Simulation summary

trigonal MgHg2Cd3S3Te3 (P31m) | HSE06 hybrid DFT | hole eff. mass (directional harmonic avg.) 0.264 m_0 | MgCdSTe–HgCdSTe mixing energy (P3m1 endmembers as reference) -0.660 meV atom⁻¹
monoclinic B3PAsSb (Cm) | r2SCAN meta-GGA (remark: without LO-TO splitting) | maximum zone-center phonon frequency (no LO-TO splitting) 759 cm⁻¹
orthorhombic ScZr4Tl (Cmmm) | DFT (PBEsol) | B0 88 GPa
orthorhombic Ti3Pb (Cmcm) | BEEF-vdW | average volume per atom 18.7 Å^3/atom
CaLaSi2 (Amm2) | DFT (PBEsol) (remark: without LO-TO splitting) | maximum zone-center phonon frequency (no LO-TO splitting) 349 cm⁻¹
alpha-oxygen (C2/m) | r2SCAN+SOC | max. atomic spin moment ms 0.832 μ_B | magnitude of the largest atomic orbital magnetic moment 0.001 μ_B
cubic MnPd3 (Pm-3m), at the lattice parameters of MnNi3 | DFT (PBEsol) | theoretical bandgap 0.00 eV
PbCdBr2I2 (C2/m), +3.38% shear strain between [010] and [001] | rVV10 | energy difference ΔE with respect to the unstrained lattice 1.392 meV atom⁻¹ | shear stress 0.365 GPa
Mg4SnSe2Te3 (R3m), -1% biaxial strain in the (0001) plane | r2SCAN meta-GGA | energy difference ΔE with respect to the unstrained lattice 1.640 meV atom⁻¹ | average in-plane stress (tensile positive) -1.055 GPa
TaMoPtNi (Pmmm) | HSEsol | average volume per atom 14.2 Å^3/atom
trigonal ZrSi4C5 (P3m1) | r2SCAN meta-GGA | crystallographic density Dx 3.819 g cm⁻³ | mean distance to the closest neighbouring atom 1.919 Å | a-axis lattice constant 3.159 Å | lattice parameter c 13.27 Å | mean distance between the zirconium site and the 4 closest atoms 2.128 Å
monoclinic AgAuS (P2_1/m), (100) plane strained biaxially by +2% | SevenNet-l3i5+D3(BJ) (machine-learned potential) | softest optical mode frequency at q = 0 (negative if unstable) 21.68 cm⁻¹
trigonal SrPbCu2P2 (P-3m1) | HSE06 hybrid DFT | enthalpy of formation -0.48 eV atom⁻¹
tetragonal NbTiN (P4/nmm) | r2SCAN+SOC | average volume per atom 13.0 Å^3/atom
trigonal ordered Ga0.125Al0.875P (P3m1) | DFT (PBEsol) | hole eff. mass (directional harmonic avg.) 0.408 m_0 | isotropic shear modulus μ (Hill approximation) 44.83 GPa | polycrystalline Young's modulus (Hill) 114.7 GPa | elastic tensor component C11 152.9 GPa | elastic tensor component C12 60.27 GPa
tetragonal LaTiSiGe2 (I-4m2) | DFT (PBEsol) | theoretical bandgap 0.00 eV
rhombohedral Cu3NbSe3Te (R3m) | r2SCAN meta-GGA | softest optical mode frequency at q = 0 (negative if unstable) 72.49 cm⁻¹ | ε∞ (isotropic average) 7.459 | zero-frequency electronic refractive index (directional average) 2.731
cubic Ca4Po3S (Pm-3m) | PBEsol+SOC | average volume per atom 31.1 Å^3/atom
monoclinic TlInSe2O6F2 (Pm) | DFT (PBEsol) | average volume per atom 15.5 Å^3/atom
Sc3NiGa3Si2 (P-62m) | r2SCAN meta-GGA | average volume per atom 16.2 Å^3/atom
orthorhombic MgRhCuGa (Pmmm) | HISS (remark: doubtful: it relaxed to a cell whose proportions differ from the given one's by over 8%) | theoretical bandgap 0.00 eV
cubic ScCo3B (Pm-3m) | BEEF-vdW | softest optical mode frequency at q = 0 (negative if unstable) 121.6 cm⁻¹
trigonal Ga2AlAs3 (P3m1) | WC | theoretical lowest direct bandgap 0.618 eV
LuYO4 (Cm) | PET-OMat-S+D3(BJ) (machine-learned potential) | isotropic shear modulus μ (Hill approximation) 65.56 GPa | polycrystalline Young's modulus (Hill) 172.9 GPa | Poisson's ratio (Voigt–Reuss–Hill average) 0.318 | longitudinal sound velocity vl (polycrystalline) 5.792 km/s | aggregate shear-wave velocity VS 2.990 km/s | Debye characteristic temperature from elastic data 430.9 K
PbCdSnS3 (P3m1), +1.5% biaxial strain in the (0001) plane, other dimensions held | DFT (PBEsol) | softest optical mode frequency at q = 0 (negative if unstable) 49.54 cm⁻¹
Fr2NaScBr2Cl4 (I4/mmm), on the lattice of Fr2AgScBr2Cl4 | HSE06 hybrid DFT | theoretical lowest direct bandgap 5.037 eV
Cs2NaCdF6 (Fm-3m), at 4 GPa | vdW-DF-C09 (remark: without LO-TO splitting) | maximum zone-center phonon frequency (no LO-TO splitting) 466 cm⁻¹
tetragonal ZrTa3Nb4 (P4/mmm) | PET-OMat-S (machine-learned potential) | enthalpy of formation 0.04 eV atom⁻¹
trigonal ZrSn3S7Se (P3m1) | PET-MAD-S 1.6+D3(BJ) (machine-learned potential) (remark: without LO-TO splitting) | maximum zone-center phonon frequency (no LO-TO splitting) 363 cm⁻¹
tetragonal MoVC (I-42d) | PET-MAD-S 1.6 (machine-learned potential) | average volume per atom 12.0 Å^3/atom
RbAgMg2Sb2 (P4mm) | DFT (PBEsol) | average volume per atom 30.5 Å^3/atom
orthorhombic Mg3Hf2ZrNi6 (Immm) | PET-OMat-S (machine-learned potential) | enthalpy of formation -0.35 eV atom⁻¹